Simulation summary

crystal & space group & case & functional & number of unpaired electrons per defect of charge 0 & number of unpaired electrons per defect of charge -1 \\
\hline
AgCuZnSnTe4 & I-4, No. 82 & Cr_Sn defect & r2SCAN+rVV10 with HSE06 band edges & 2 & 3 \\